Relaxed structures from a DFT study of Sb on Si's site near the interface of SiO2 on Si(001) (model 3)

They can include metastable forms and reference structures, such as a clean host or a free molecule. Learned potentials proposed many of the starting structures, and made any amorphous part.

A periodic cell (H6O69SbSi132, net moment 1 μB), relaxed in r2SCAN:
208
Lattice="10.8886 0 0 0 10.8886 0 0.5359 0.1607 30.0152" pbc="T T T"
O 2.735 8.242 0.187
O 8.313 2.817 0.262
Si 7.194 1.658 0.615
Si 1.564 7.189 0.631
Si 3.914 9.341 0.56
Si 1.287 1.276 0.713
Si 4.208 4.482 0.731
Si 7.405 7.436 0.742
Si 9.067 9.176 0.717
Si 9.457 3.851 0.81
Si 5.526 2.848 1.878
Si 2.839 0.062 1.964
Si 8.231 0.07 2.049
Si 8.298 5.587 1.95
Si 5.547 8.277 1.95
Si 10.89 8.306 1.996
Si 2.749 5.676 2.073
Si 0.07 2.683 2.155
Si 4.207 1.459 3.284
Si 6.884 4.198 3.286
Si 1.431 9.636 3.337
Si 1.458 4.163 3.36
Si 4.209 6.944 3.383
Si 9.665 6.851 3.384
Si 6.822 9.648 3.386
Si 9.598 1.351 3.467
Si 5.507 0.123 4.749
Si 2.842 2.795 4.694
Si 8.23 2.817 4.707
Si 5.546 5.525 4.721
Si 8.243 8.239 4.697
Si 2.809 8.284 4.724
Si 0.104 0.034 4.8
Si 0.115 5.501 4.761
Si 1.474 1.436 6.081
Si 6.898 1.457 6.091
Si 9.621 4.134 6.084
Si 4.194 4.152 6.071
Si 1.488 6.875 6.084
Si 6.907 6.88 6.083
Si 4.158 9.63 6.097
Si 9.609 9.559 6.103
Si 8.261 0.069 7.449
Si 8.269 5.501 7.443
Si 5.531 8.245 7.442
Si 2.807 0.08 7.471
Si 5.546 2.803 7.457
Si 10.987 2.774 7.454
Si 2.84 5.508 7.454
Si 10.991 8.206 7.451
Si 4.183 1.439 8.799
Si 9.632 1.407 8.828
Si 1.48 4.126 8.8
Si 6.923 4.143 8.817
Si 9.646 6.835 8.803
Si 4.2 6.869 8.824
Si 1.454 9.576 8.808
Si 6.895 9.598 8.808
Si 8.266 8.198 10.13
Si 5.527 0.085 10.161
Si 2.846 2.78 10.182
Si 8.27 2.773 10.196
Si 5.573 5.498 10.182
Si 11.006 5.466 10.162
Si 2.82 8.227 10.181
Si 10.994 10.92 10.186
Si 1.5 1.389 11.523
Si 4.229 4.129 11.548
Si 9.663 4.119 11.549
Si 1.488 6.805 11.52
Si 6.948 6.846 11.537
Si 9.61 9.53 11.503
Si 4.177 9.621 11.526
Si 6.865 1.431 11.551
Si 10.949 8.113 12.837
Si 5.564 8.247 12.819
Si 8.203 10.875 12.821
Si 11.04 2.735 12.872
Si 2.89 5.483 12.904
Si 8.308 5.478 12.925
Si 5.55 2.801 12.992
Si 2.834 10.952 12.952
Si 9.591 1.334 14.09
Si 1.425 9.455 14.134
Si 1.552 4.072 14.234
Si 4.272 6.914 14.212
Si 9.661 6.803 14.334
Si 6.881 9.538 14.255
Si 4.194 1.427 14.383
Si 6.964 4.174 14.352
Si 10.879 10.76 15.402
Si 2.813 8.198 15.53
Si 8.37 2.692 15.558
Si 11.092 5.394 15.604
Si 8.262 8.202 15.636
Si 5.754 5.768 15.652
Si 5.572 10.908 15.671
Si 3.038 2.986 15.761
O 1.069 0.877 16.12
Si 10.119 3.639 16.808
Si 7.251 1.143 16.925
Si 4.209 4.636 16.871
Si 1.788 6.575 16.885
Si 4.014 9.637 16.909
Si 9.398 9.756 16.917
Si 6.926 7.118 17.237
Si 0.831 1.996 17.27
O 2.34 2.612 17.255
O 3.007 5.62 17.423
O 8.341 10.909 17.434
H 3.115 10.568 17.647
O 4.987 3.995 18.147
O 6.696 1.954 18.224
H 9.745 4.016 18.182
O 1.073 7.227 18.189
O 9.975 8.988 18.247
Si 5.415 8.525 18.376
O 0.341 1.199 18.588
O 7.546 4.402 18.82
Si 6.284 3.376 18.877
O 9.561 6.408 18.895
Si 10.607 7.658 18.946
Si 7.994 5.959 19.084
O 6.047 9.784 19.243
O 4.814 7.477 19.493
Si 10.935 1.172 20.179
O 5.84 3.104 20.389
O 11.034 8.058 20.449
O 9.34 1.094 20.511
O 4.702 0.74 20.732
O 7.75 6.176 20.68
Si 5.688 10.351 20.73
O 0.666 2.533 20.76
O 0.71 10.696 20.77
O 3.262 2.885 20.998
Si 4.614 7.6 21.105
Si 4.73 2.283 21.233
O 3.101 7.145 21.434
Si 10.945 9.353 21.418
O 7.058 10.836 21.412
O 1.624 4.88 21.52
O 4.94 9.14 21.516
Si 1.814 3.256 21.632
Si 8.623 0.177 21.657
O 9.365 9.626 21.666
O 5.583 6.62 21.931
Si 7.041 5.968 22.131
Si 2.462 5.983 22.36
O 6.965 4.42 22.618
O 5.205 2.425 22.774
O 0.808 9.054 22.804
O 8.83 0.887 23.083
O 1.626 2.689 23.126
O 3.636 5.154 23.107
O 7.8 6.777 23.293
O 1.616 6.67 23.538
Si 6.218 3.374 23.62
H 2.06 3.123 23.869
Si 0.74 7.946 23.98
O 10.147 7.387 24.143
O 7.221 2.419 24.44
Si 8.15 1.095 24.532
Si 8.681 6.989 24.626
O 5.396 4.224 24.73
Si 4.006 5.04 24.675
O 7.315 10.657 24.945
O 2.776 4.169 25.291
O 4.148 6.49 25.35
O 1.248 8.59 25.356
O 8.733 5.617 25.504
O 8.125 8.186 25.529
O 9.348 1.404 25.572
O 5.588 8.714 25.669
H 2.763 10.584 25.763
Si 7.085 9.355 25.934
O 0.724 2.747 26.133
Si 4.623 7.637 26.4
Si 2.149 9.421 26.415
Si 1.988 3.635 26.596
Si 10.17 2.223 26.682
Si 8.93 5.127 27.035
O 3.31 8.413 26.956
O 9.34 3.554 27.108
O 3.007 2.723 27.451
O 1.556 4.925 27.463
O 7.249 9.79 27.458
O 5.187 4.197 27.631
O 5.398 6.866 27.601
O 1.197 9.951 27.621
O 10.095 6.04 27.74
O 10.454 1.187 27.901
O 7.558 5.331 27.852
Sb 5.993 0.46 28.035
Si 5.995 5.489 28.199
Si 4.206 3.16 28.451
Si 0.547 5.58 28.534
Si 11.07 10.745 28.596
O 4.925 1.93 29.135
O 9.949 9.713 29.163
O 5.107 10.041 29.227
O 7.416 0.959 29.314
O 1.331 6.764 29.318
H 7.657 7.375 29.325
O 10.959 4.463 29.598
H 2.331 2.295 29.674
O 3.632 4.089 29.678
O 5.819 5.507 29.832
O 0.922 0.296 29.972

A periodic cell (H6O69SbSi132, charge +1), relaxed in r2SCAN:
208
Lattice="10.8886 0 0 0 10.8886 0 0.5359 0.1607 30.0152" pbc="T T T"
O 8.212 3.02 0.163
O 2.785 8.25 0.173
Si 4.268 4.481 0.645
Si 1.609 7.179 0.596
Si 1.271 1.254 0.668
Si 6.987 2.169 0.729
Si 9.142 9.038 0.703
Si 3.926 9.314 0.735
Si 9.458 3.944 0.833
Si 7.401 7.406 0.77
O 7.3 0.628 0.896
Si 2.719 5.585 1.95
Si 2.786 0.053 1.997
Si 8.312 5.612 2.006
Si 0.054 8.234 1.983
Si 5.555 8.204 2.022
Si 8.25 10.708 2.049
Si 10.903 2.633 2.098
Si 5.414 3.062 2.118
Si 4.171 1.419 3.335
Si 1.436 4.101 3.315
Si 9.537 1.29 3.41
Si 6.97 4.251 3.419
Si 4.176 6.829 3.358
Si 9.7 6.842 3.429
Si 1.406 9.602 3.37
Si 6.824 9.546 3.474
Si 2.808 2.774 4.708
Si 8.25 2.755 4.734
Si 2.806 8.219 4.694
Si 5.516 0.086 4.766
Si 0.135 5.448 4.756
Si 5.51 5.504 4.775
Si 8.267 8.184 4.759
Si 10.94 10.89 4.781
Si 1.435 1.398 6.079
Si 6.89 1.425 6.121
Si 4.17 4.11 6.107
Si 9.637 4.091 6.098
Si 1.489 6.837 6.091
Si 6.9 6.844 6.127
Si 9.603 9.537 6.144
Si 4.144 9.579 6.086
Si 2.786 10.924 7.45
Si 8.252 0.041 7.476
Si 10.986 2.74 7.473
Si 5.532 2.766 7.475
Si 8.266 5.45 7.452
Si 2.832 5.483 7.473
Si 5.522 8.223 7.456
Si 10.991 8.171 7.458
Si 4.16 1.395 8.799
Si 1.472 4.098 8.819
Si 6.913 4.107 8.836
Si 4.193 6.845 8.841
Si 9.638 6.802 8.808
Si 1.448 9.544 8.819
Si 6.881 9.573 8.829
Si 9.624 1.382 8.851
Si 8.258 8.168 10.135
Si 5.508 0.059 10.169
Si 2.84 2.748 10.187
Si 8.261 2.746 10.213
Si 10.996 5.44 10.171
Si 5.568 5.475 10.192
Si 2.814 8.203 10.194
Si 10.989 10.891 10.195
Si 1.492 1.365 11.535
Si 1.476 6.782 11.529
Si 9.599 9.503 11.51
Si 4.167 9.598 11.543
Si 6.849 1.406 11.559
Si 4.219 4.104 11.554
Si 9.652 4.099 11.564
Si 6.94 6.825 11.551
Si 10.936 8.089 12.845
Si 5.558 8.23 12.833
Si 8.186 10.849 12.822
Si 11.033 2.716 12.881
Si 2.881 5.463 12.908
Si 8.301 5.462 12.939
Si 5.543 2.783 12.998
Si 2.826 10.933 12.965
Si 9.573 1.313 14.085
Si 1.413 9.432 14.14
Si 1.543 4.06 14.244
Si 4.261 6.896 14.221
Si 6.873 9.525 14.273
Si 4.189 1.414 14.39
Si 6.954 4.159 14.361
Si 9.65 6.789 14.351
Si 10.869 10.749 15.396
Si 2.799 8.18 15.539
Si 8.365 2.676 15.558
Si 11.084 5.383 15.62
Si 5.75 5.758 15.66
Si 8.259 8.198 15.657
Si 5.567 10.905 15.686
Si 3.041 2.979 15.762
O 1.067 0.897 16.061
Si 10.107 3.626 16.818
Si 7.25 1.143 16.941
Si 4.204 4.632 16.881
Si 1.777 6.565 16.909
Si 3.995 9.635 16.906
Si 9.4 9.758 16.934
Si 0.834 1.984 17.242
O 2.343 2.597 17.253
Si 6.911 7.115 17.254
O 2.999 5.609 17.44
O 8.337 10.906 17.451
H 3.091 10.561 17.644
O 6.716 1.972 18.241
O 4.99 4 18.158
H 9.711 3.994 18.189
O 1.066 7.216 18.22
O 9.975 8.991 18.268
Si 5.381 8.516 18.376
O 0.369 1.133 18.538
Si 6.281 3.385 18.898
O 7.534 4.426 18.905
O 9.55 6.415 18.935
Si 10.601 7.66 18.97
Si 7.978 5.989 19.122
O 6.027 9.765 19.251
O 4.749 7.485 19.5
Si 10.94 1.145 20.118
O 9.339 1.055 20.412
O 5.812 3.097 20.402
O 11.015 8.069 20.48
O 0.647 2.521 20.689
O 7.73 6.27 20.72
Si 5.686 10.332 20.736
O 4.699 0.718 20.762
O 0.725 10.701 20.772
O 3.239 2.838 21.061
Si 4.56 7.604 21.108
Si 4.722 2.262 21.248
O 1.611 4.878 21.382
Si 10.955 9.374 21.435
O 7.066 10.818 21.404
O 3.038 7.194 21.467
O 4.947 9.124 21.542
Si 8.627 0.209 21.606
Si 1.765 3.258 21.58
O 9.389 9.675 21.736
O 5.497 6.579 21.924
Si 6.991 6.024 22.144
Si 2.364 5.979 22.292
O 6.985 4.468 22.62
O 5.237 2.42 22.782
O 0.832 9.07 22.825
O 8.826 1.053 22.968
O 1.474 2.783 23.097
O 3.516 5.15 23.082
O 1.405 6.58 23.44
O 7.642 6.876 23.361
Si 6.226 3.414 23.597
H 1.939 3.204 23.826
Si 0.663 7.915 23.939
O 10.012 7.549 24.123
Si 8.194 1.193 24.437
O 7.238 2.5 24.468
Si 3.951 5.043 24.622
Si 8.582 7.096 24.649
O 5.354 4.261 24.674
O 7.355 10.716 24.762
O 2.756 4.177 25.309
O 4.089 6.504 25.293
O 1.24 8.406 25.361
O 9.411 1.432 25.482
O 8.703 5.709 25.498
O 5.507 8.783 25.473
O 8.033 8.278 25.626
H 2.62 10.509 25.591
Si 6.972 9.489 25.758
O 0.84 2.632 26.26
Si 4.621 7.666 26.27
Si 2.088 9.363 26.337
Si 2.121 3.535 26.643
Si 10.202 2.199 26.654
O 3.346 8.463 26.91
O 9.396 3.571 27.023
Si 9.014 5.156 26.984
O 6.849 10.164 27.242
O 3.3 2.631 27.322
O 5.532 6.99 27.446
O 5.317 4.362 27.461
O 1.162 9.937 27.545
O 1.732 4.744 27.639
O 10.276 6.007 27.591
Sb 5.097 10.902 27.742
O 10.344 1.127 27.877
O 7.689 5.41 27.889
Si 6.105 5.626 28.113
Si 4.613 3.086 28.165
O 5.652 1.846 28.343
Si 0.652 5.568 28.51
Si 11.035 10.705 28.553
O 9.938 9.659 29.142
O 1.424 6.795 29.23
H 7.654 7.345 29.353
O 5.263 10.151 29.511
H 2.387 2.254 29.633
O 4.11 3.594 29.62
O 10.947 4.574 29.631
O 5.779 5.595 29.724
O 0.935 0.271 29.891

A periodic cell (H6O69SbSi132, net moment 1 μB), relaxed in r2SCAN:
208
Lattice="10.8886 0 0 0 10.8886 0 0.5359 0.1607 30.0152" pbc="T T T"
O 2.817 7.944 0.116
O 8.247 2.679 0.265
Si 4.146 8.855 0.403
Si 4.398 4.144 0.595
Si 1.58 6.989 0.647
Si 1.242 1.436 0.75
Si 7.162 1.541 0.79
Si 9.373 3.74 0.829
Si 7.522 7.347 0.783
Si 9.167 9.121 0.762
O 3.661 10.327 0.909
Si 2.769 5.334 1.874
Si 2.75 0.226 2.048
Si 8.348 5.503 1.988
Si 5.652 8.049 2.019
Si 0.102 8.221 1.997
Si 5.646 2.813 2.067
Si 8.258 10.838 2.106
Si 10.841 2.638 2.232
Si 4.187 6.689 3.295
Si 4.21 1.47 3.4
Si 1.444 4.063 3.373
Si 6.977 4.17 3.417
Si 9.714 6.803 3.401
Si 1.472 9.589 3.354
Si 6.815 9.555 3.423
Si 9.58 1.239 3.551
Si 2.858 8.154 4.641
Si 8.261 8.167 4.713
Si 5.512 0.051 4.774
Si 8.267 2.733 4.786
Si 2.82 2.761 4.77
Si 0.148 5.446 4.77
Si 5.545 5.444 4.763
Si 0.134 10.843 4.832
Si 1.478 1.367 6.129
Si 6.897 1.387 6.136
Si 4.195 4.099 6.134
Si 9.664 4.075 6.119
Si 1.519 6.825 6.084
Si 6.913 6.822 6.103
Si 4.167 9.521 6.077
Si 9.622 9.491 6.131
Si 8.282 5.44 7.448
Si 5.547 2.735 7.49
Si 11.01 2.719 7.491
Si 2.854 5.475 7.482
Si 11.011 8.143 7.457
Si 5.551 8.192 7.455
Si 2.825 10.876 7.463
Si 8.279 10.899 7.47
Si 4.184 1.363 8.811
Si 1.496 4.084 8.825
Si 6.932 4.092 8.832
Si 4.214 6.832 8.849
Si 9.657 6.78 8.81
Si 1.46 9.521 8.823
Si 6.904 9.55 8.826
Si 9.639 1.361 8.852
Si 8.28 8.152 10.134
Si 2.86 2.727 10.188
Si 8.279 2.733 10.21
Si 11.015 5.422 10.174
Si 5.587 5.457 10.192
Si 2.832 8.19 10.197
Si 5.538 10.927 10.175
Si 11.007 10.878 10.197
Si 1.506 1.355 11.536
Si 1.492 6.771 11.529
Si 6.957 6.813 11.549
Si 9.615 9.493 11.508
Si 4.183 9.588 11.543
Si 6.87 1.398 11.559
Si 4.238 4.089 11.552
Si 9.668 4.086 11.564
Si 10.953 8.084 12.841
Si 5.573 8.22 12.829
Si 8.208 10.845 12.821
Si 11.049 2.709 12.881
Si 2.899 5.452 12.902
Si 8.317 5.453 12.937
Si 5.562 2.777 12.996
Si 2.844 10.927 12.964
Si 9.589 1.312 14.086
Si 1.425 9.431 14.136
Si 1.557 4.059 14.24
Si 4.273 6.89 14.215
Si 9.663 6.788 14.345
Si 6.884 9.524 14.263
Si 4.203 1.413 14.386
Si 6.967 4.158 14.361
Si 10.886 10.752 15.394
Si 2.81 8.176 15.532
Si 8.377 2.677 15.556
Si 11.1 5.389 15.613
Si 8.27 8.201 15.644
Si 5.762 5.764 15.657
Si 5.58 10.904 15.679
Si 3.058 2.983 15.752
O 1.084 0.888 16.078
Si 10.123 3.634 16.804
Si 7.262 1.143 16.936
Si 4.218 4.636 16.874
Si 1.79 6.566 16.908
Si 4 9.638 16.892
Si 9.409 9.761 16.917
Si 0.85 2.001 17.233
O 2.36 2.605 17.246
Si 6.916 7.137 17.243
O 3.012 5.61 17.44
O 8.348 10.906 17.446
H 3.095 10.567 17.625
O 5.003 3.997 18.148
O 6.728 1.972 18.237
H 9.743 3.998 18.182
O 1.08 7.216 18.221
O 9.991 8.995 18.248
Si 5.388 8.545 18.372
O 0.37 1.19 18.545
Si 6.305 3.395 18.881
O 7.558 4.435 18.854
O 9.56 6.427 18.928
Si 10.612 7.671 18.961
Si 7.983 6.001 19.09
O 6.011 9.819 19.227
O 4.771 7.523 19.509
Si 10.942 1.213 20.125
O 9.34 1.143 20.419
O 5.855 3.132 20.394
O 11.017 8.104 20.466
O 4.675 0.791 20.728
O 0.667 2.583 20.697
O 7.7 6.276 20.675
Si 5.666 10.407 20.706
O 0.709 10.751 20.754
O 3.259 2.952 20.986
Si 4.568 7.674 21.115
Si 4.721 2.335 21.222
O 1.613 4.949 21.434
Si 10.928 9.422 21.404
O 7.047 10.905 21.357
O 3.047 7.254 21.464
O 4.925 9.208 21.519
Si 8.61 0.268 21.585
Si 1.796 3.326 21.575
O 9.352 9.718 21.659
O 5.526 6.692 21.954
Si 7.002 6.075 22.127
Si 2.376 6.062 22.328
O 6.939 4.529 22.612
O 5.189 2.495 22.766
O 0.785 9.145 22.801
O 8.806 1.061 22.97
O 1.574 2.796 23.082
O 3.536 5.265 23.126
O 7.757 6.909 23.285
O 1.42 6.69 23.459
Si 6.183 3.476 23.595
H 2 3.247 23.819
Si 0.683 8.03 23.961
O 10.055 7.629 24.231
Si 8.131 1.221 24.424
O 7.22 2.555 24.416
Si 8.596 7.143 24.641
O 5.332 4.318 24.688
Si 3.943 5.137 24.68
O 7.26 10.763 24.724
O 2.715 4.273 25.312
O 1.324 8.606 25.312
O 4.111 6.596 25.356
O 9.335 1.427 25.481
O 8.676 5.758 25.49
O 7.962 8.313 25.556
O 5.458 8.907 25.604
H 2.743 10.664 25.745
Si 6.954 9.556 25.771
O 0.721 2.727 26.145
Si 4.583 7.767 26.371
Si 2.124 9.5 26.39
Si 10.123 2.242 26.624
Si 1.989 3.616 26.601
O 9.283 3.588 26.982
Si 8.879 5.16 26.982
O 3.296 8.53 27
O 7.1 10.199 27.248
O 3.089 2.687 27.338
O 5.628 1.923 27.41
O 5 4.532 27.377
O 1.121 10.018 27.549
O 1.547 4.825 27.568
O 5.469 7.089 27.563
O 10.069 6.006 27.721
O 7.496 5.348 27.795
O 10.329 1.208 27.859
Si 4.578 3.043 27.88
Si 5.944 5.636 28.108
Sb 5.74 0.16 28.358
Si 11.357 5.489 28.563
Si 11.056 10.832 28.573
O 9.994 9.79 29.226
O 1.23 6.669 29.361
H 7.717 7.283 29.375
O 4.511 3.156 29.507
O 7.088 0.865 29.559
O 10.834 4.354 29.58
O 5.702 5.481 29.718
O 1.042 0.478 29.82
H 2.37 2.61 29.881

A periodic cell (H6O69SbSi132, charge +1), relaxed in r2SCAN:
208
Lattice="10.8886 0 0 0 10.8886 0 0.5359 0.1607 30.0152" pbc="T T T"
O 2.823 7.956 0.126
O 8.278 2.734 0.283
Si 4.388 4.087 0.6
Si 1.552 6.972 0.636
Si 1.213 1.468 0.746
Si 7.567 7.345 0.727
Si 4.033 8.834 0.683
Si 9.187 9.141 0.742
Si 7.213 1.586 0.798
Si 9.408 3.789 0.838
O 3.637 10.339 1.005
Si 2.759 5.317 1.852
Si 8.361 5.53 1.994
Si 5.738 8.025 2.025
Si 0.104 8.24 1.994
Si 2.696 0.308 2.111
Si 5.658 2.813 2.081
Si 8.282 10.856 2.096
Si 10.837 2.663 2.25
Si 4.152 6.709 3.268
Si 4.208 1.508 3.429
Si 1.438 4.085 3.387
Si 6.977 4.197 3.414
Si 9.713 6.836 3.409
Si 1.441 9.626 3.372
Si 6.825 9.602 3.423
Si 9.573 1.267 3.563
Si 2.845 8.188 4.639
Si 8.259 8.193 4.719
Si 5.5 0.071 4.784
Si 2.816 2.798 4.79
Si 8.258 2.761 4.794
Si 0.14 5.47 4.777
Si 5.549 5.483 4.752
Si 0.114 10.875 4.854
Si 1.475 1.393 6.14
Si 6.889 1.413 6.14
Si 4.188 4.144 6.136
Si 9.659 4.097 6.126
Si 1.51 6.85 6.085
Si 6.909 6.851 6.107
Si 4.162 9.537 6.084
Si 9.606 9.522 6.146
Si 8.266 0.039 7.483
Si 11.005 2.742 7.5
Si 5.541 2.768 7.488
Si 2.846 5.509 7.49
Si 8.275 5.461 7.451
Si 5.545 8.212 7.464
Si 11.003 8.168 7.46
Si 2.819 10.897 7.467
Si 4.178 1.39 8.81
Si 1.491 4.108 8.83
Si 6.927 4.114 8.837
Si 9.652 6.802 8.813
Si 1.454 9.543 8.828
Si 6.896 9.573 8.834
Si 9.634 1.384 8.86
Si 4.209 6.855 8.859
Si 8.274 8.172 10.138
Si 5.53 0.064 10.177
Si 2.853 2.748 10.191
Si 8.273 2.755 10.216
Si 11.008 5.443 10.178
Si 5.581 5.476 10.197
Si 2.825 8.212 10.203
Si 11.001 10.898 10.202
Si 1.501 1.374 11.54
Si 1.488 6.788 11.532
Si 9.611 9.511 11.512
Si 4.176 9.61 11.547
Si 6.864 1.417 11.563
Si 4.233 4.105 11.557
Si 9.664 4.105 11.568
Si 6.953 6.83 11.551
Si 10.948 8.099 12.844
Si 5.568 8.237 12.828
Si 8.201 10.861 12.822
Si 11.043 2.724 12.884
Si 2.892 5.468 12.905
Si 8.312 5.469 12.94
Si 5.556 2.791 13.001
Si 2.837 10.944 12.967
Si 9.583 1.326 14.089
Si 1.421 9.444 14.137
Si 1.553 4.071 14.243
Si 4.269 6.905 14.213
Si 9.661 6.801 14.347
Si 6.881 9.537 14.263
Si 4.199 1.425 14.39
Si 6.964 4.17 14.362
Si 10.882 10.763 15.395
Si 2.807 8.189 15.531
Si 8.373 2.689 15.559
Si 11.094 5.399 15.616
Si 8.269 8.215 15.642
Si 5.757 5.774 15.653
Si 5.574 10.912 15.68
Si 3.052 2.993 15.758
O 1.083 0.903 16.067
Si 10.12 3.641 16.809
Si 7.256 1.15 16.935
Si 4.213 4.647 16.875
Si 1.787 6.578 16.905
Si 3.998 9.644 16.897
Si 9.408 9.771 16.922
Si 0.846 2.004 17.234
O 2.355 2.613 17.249
Si 6.917 7.141 17.234
O 3.01 5.623 17.436
O 8.344 10.915 17.444
H 3.094 10.574 17.63
O 4.998 4.008 18.147
O 6.715 1.975 18.234
H 9.743 4.005 18.187
O 1.079 7.232 18.215
O 9.984 9.003 18.252
Si 5.39 8.543 18.37
O 0.363 1.177 18.536
O 7.554 4.433 18.844
Si 6.298 3.398 18.877
O 9.56 6.428 18.911
Si 10.608 7.675 18.957
Si 7.985 5.998 19.072
O 6.012 9.815 19.227
O 4.785 7.51 19.503
Si 10.937 1.198 20.117
O 9.335 1.123 20.416
O 5.846 3.132 20.39
O 11.013 8.094 20.466
O 4.677 0.781 20.734
O 0.657 2.571 20.685
O 7.701 6.274 20.657
Si 5.665 10.394 20.708
O 0.707 10.74 20.752
O 3.253 2.937 20.985
Si 4.576 7.657 21.109
Si 4.717 2.327 21.217
O 1.601 4.934 21.427
Si 10.931 9.41 21.405
O 7.046 10.885 21.366
O 3.056 7.23 21.451
O 4.927 9.191 21.519
Si 8.61 0.25 21.583
Si 1.786 3.31 21.564
O 9.357 9.704 21.673
O 5.532 6.673 21.955
Si 7.012 6.058 22.107
Si 2.381 6.04 22.311
O 6.965 4.51 22.595
O 5.189 2.494 22.762
O 0.794 9.129 22.801
O 8.803 1.046 22.971
O 1.556 2.778 23.071
O 3.537 5.223 23.102
O 7.775 6.889 23.265
O 1.456 6.676 23.465
Si 6.198 3.468 23.578
H 2.021 3.198 23.8
Si 0.703 8.01 23.955
O 10.083 7.585 24.23
Si 8.123 1.203 24.418
O 7.212 2.537 24.422
Si 3.957 5.114 24.648
Si 8.617 7.109 24.615
O 5.363 4.331 24.672
O 7.249 10.744 24.728
O 2.761 4.231 25.317
O 4.102 6.577 25.328
O 1.329 8.592 25.316
O 9.319 1.404 25.49
O 8.675 5.728 25.477
O 7.987 8.284 25.532
O 5.484 8.871 25.679
H 2.785 10.63 25.75
Si 6.985 9.521 25.758
O 0.707 2.744 26.103
Si 4.577 7.71 26.376
Si 2.144 9.474 26.387
Si 10.127 2.235 26.603
Si 1.977 3.614 26.583
O 9.288 3.573 26.99
Si 8.881 5.143 26.967
O 3.302 8.49 27.014
O 7.202 10.163 27.241
O 3.009 2.664 27.39
O 5.088 4.316 27.389
O 5.393 1.612 27.491
O 1.542 4.846 27.531
O 5.41 6.957 27.565
O 1.159 10.01 27.56
O 10.057 6.006 27.715
O 10.37 1.216 27.847
O 7.505 5.324 27.795
Si 4.513 2.895 27.934
Si 5.94 5.513 28.088
Si 11.362 5.507 28.534
Sb 5.909 10.889 28.466
Si 11.085 10.837 28.559
O 10.005 9.806 29.208
O 1.239 6.703 29.32
H 7.708 7.272 29.335
O 7.203 0.98 29.488
O 4.495 3.055 29.557
O 10.876 4.394 29.595
O 5.689 5.397 29.701
O 1.052 0.476 29.829
H 2.318 2.649 29.875
